Within Stillinger-Weber (force field), Cd8S3Te5 (P3m1) (+2% uniaxial strain along [0001]) is found to have a volume of 30.6 Å^3/atom.